Simulation summary

Calculations on Ru₄Zr₂HfGe₂Si₂ [Immm, #71] with GGA-PBEsol yield a Debye temperature from elastic constants of 403.0 K.